Computed values

the gas-phase ion-pair formation e⁻ + Zn(SMe) → Zn⁺ + SMe⁻ + e⁻ was studied in CCSD(T)//ωB97X-D3(BJ) (remark: not checked against measurements), where its thermochemical threshold at 0 K equals 8.53 eV.
Within RPBE//rev-vdW-DF2, loss of hydrogen to the surface, cyclo[CH₂CH₂CH₂CH₂CH₂CH₂CH₂CH₂]* → cyclo[CH₂CH₂CH₂CH₂CH₂CH₂CH₂CH]* + H*, on Al-terminated θ-CuAl₂(001) is found to have a transition-state level on the energy profile, with the gas-phase reactant as zero of 1.92 eV.
gaseous Si(vinyl)F2 (name: difluoro(vinyl)silicon) was studied in ωB97X-D3(BJ), where its zero point energy (ZPE) equals 1.323 eV, its smallest harmonic wavenumber equals 107 cm⁻¹ and its highest harmonic vibrational frequency equals 3237 cm⁻¹.
Within r2SCAN+rVV10//rev-vdW-DF2, the reaction Hf(N(CH3)2)* → Hf* + N(CH3)2* on Si-terminated HfSi(210) (axes b < c < a) (remark: this method puts whole depositions too far uphill) is found to have a reaction energy E_rxn, non-interacting separate adsorbates of 1.32 eV.
Within HSE06 + Boltzmann transport with a constant mean free path, FKNb₄O₅ (P4/mmm, tetragonal) (after r2SCAN structural relaxation) (remark: the same calculation in r2SCAN missed its lab check; so anisotropic that a polycrystal's value can lie far from the mean) is found to have an apparent carrier conc. n_Hall at 295 K (from magnitude of avg. R_H) of 2.42 ×10²² cm⁻³ and a Hall-effect mobility at 295 K per nm of carrier mean free path of 0.647 cm²/(V s).
Li substituting for Ga in monoclinic Ga₂O₃ (1 × 10²⁰ defects per cm³ on tetrahedral gallium sites, each of charge -2, excluding scattering by free electrons and holes) was studied in PBEsol (partly with r2SCAN force constants) + T-matrix and Boltzmann transport (remark: the same calculation in r2SCAN missed its lab check on dopants that give free carriers; the change in the bonds probably reaches beyond the atoms calculated; the longest shear waves are probably too slow), where its average mass-only phonon-defect scattering rate at 1 THz equals 0.069 ns⁻¹.
The reaction MoCl5 → MoCl4* + Cl* at a full inhibitor layer of acetic acid (bound by AcOH + OH* → C2H3O2* + H2O; 5.4 per nm²) on OH-terminated amorphous Al₂O₃ (7.2 OH nm⁻²) (1.11 nm² surface unit cell) was studied in optB88-vdW//r2SCAN+rVV10 (remark: not checked against measurements; from a constrained structure, not a true saddle; one patch of a glass that a learned potential made; the reference layer relaxed to a lower form; the slab has a lower form), where its ΔE_TS (vs. separated reactants) equals 2.64 eV, its reaction barrier from the adsorbed state equals 3.88 eV and its ΔE_TS = E_TS(with inhibitor) − E_TS(without inhibitor), best site on each surface equals 4.22 eV.
the dissociation step *Ru(CO)₄ → *Ru(CO)₃ + *CO on O/Ru(0001) with 7.9 O atoms per nm² already on the surface (1.02 nm² surface supercell) was studied in optB88-vdW//rev-vdW-DF2 (remark: the same calculation in rev-vdW-DF2 missed its lab check on clean surfaces' barriers; the clean surface's value is doubtful), where its ΔE_a,app (covered − clean), with gas-phase reference states equals 1.32 eV.
Within transition-state theory on r2SCAN+rVV10, the reaction [C4H9O3P]H* + MoO2Cl2 → [C4H9O3P]MoO2Cl* + HCl at a full inhibitor layer of butylphosphonic acid (bound by BuPO3H2 + OH* → PC4H10O3* + H2O; 3.4 per nm²) on amorphous MoO3 with 4.1 OH per nm² (a model of molybdenum's native oxide) (1.46 nm² cell, gas at 10 Pa) (remark: not checked against measurements; a chelated product may be lower; from a constrained structure, not a true saddle; one patch of a glass that a learned potential made; with estimated vibrations) is found to have a base-10 logarithm of the reverse rate coefficient in s⁻¹ at 400 °C of 11.9.
Within RPBE//r2SCAN+rVV10, the reaction Si3H8(g) → SiH(SiH3)2* + H* (dissociative adsorption) at the two atoms of one dimer (bare Si and bare Si) on otherwise Cl-covered Si(001)-2×1 (2.36 nm² cell) (remark: not checked against measurements) is found to have an E_ads before reaction (negative = bound) of 0.27 eV and a reaction energy ΔE (separated reactants → product) of -1.25 eV.
a rutile (001) TiO₂/ZrO₂ SL (1 and 3 cation planes in turn, stress-free, space group Cmmm, the ideal rutile cell's axes a ≤ b) was studied in PBEsol on r2SCAN+rVV10 geometries (remark: not checked against measurements), where its mean Z*_aa(Zr) equals 5.72 e, its ⟨Z*_bb⟩ of Zr equals 5.72 e, its mean Zr Born charge Z* parallel to the c axis equals 6.72 e, its mean Z*_aa(Ti) equals 6.01 e, its ⟨Z*_bb⟩ of Ti equals 6.01 e and its mean Ti Born charge Z* parallel to the c axis equals 6.76 e.
SiH₂Cl₂ on bare h-La₂O₃(0001) (molecular adsorption, coverage 0.83 nm⁻²) was studied in r2SCAN+rVV10 (remark: at best metastable, as a reacted form is lower in r2SCAN+rVV10), where its net Bader charge of the adsorbate equals 0.02 e and its vacuum level shift ΔE_vac due to adsorption equals 1.51 eV.